DFT results

Cs$_2$NaMnH$_6$ in P-3m1, +1.5% biaxial strain in the (0001) plane / PBEsol / length of lattice vector a 6.268 Å / lattice constant c 5.604 Å / mass density 3.046 g/cm³ / mean nearest-neighbour (NN) spacing 2.006 Å / minimum distance from Cs to its nearest neighbors 3.036 Å / first-shell Cs bond distance (max.) 3.167 Å